Computed values

According to DFT-PBEsol, the band of the antisymmetric Si-O stretch of O bonded to two Si (mixed with the bend of OH bonded to Si; one mode per cell) at the reacting site before the step O-H* + O-SiMe2(NMe2)* → (O)2SiMe2* + HNMe2 (earlier: SiMe2(NMe2)2 binds at O-H and loses NMe2 as HNMe2) on a-SiO2 with 4.1 surface OH sites per nm² (lateral cell size 1.5 nm²) (remark: not checked against measurements; one small patch, and a learned potential made the glass) has an out-of-plane IR intensity per cell of 210 km/mol.
At the DFT-PBEsol level, the band of the antisymmetric Si-N stretch of NH bonded to two Si (one mode per cell) at the reacting site after the step N-H* + SiMe3(NMe2) → N-SiMe3* + HNMe2 on Si(100)-(2×1) surface made up of H–Si–Si–NH2 dimers with all NH2 groups on one side of the row (lateral cell size 1.2 nm²) (remark: not checked against measurements; the product may have lower forms; rough, from few k-points) shows an in-plane infrared intensity Ix + Iy per cell of 130 km/mol.
According to DFT-PBEsol, the band of the C-H stretch of CH3 bonded to N (mixed with the symmetric C-H stretch of CH2 bonded to C and N; the 4th highest in wavenumber of 4 such; 2 modes per cell) at the reacting site after the step N-H* + Hf(NEtMe)4 → N-Hf(NEtMe)3* + HNEtMe on β-Si3N4(0001) with 6.0 NH2 and 6.0 NH per nm² (1.5 nm² cell) (remark: not checked against measurements; the product may have lower forms; rough, from few k-points) has an in-plane infrared intensity Ix + Iy per cell of 300 km/mol.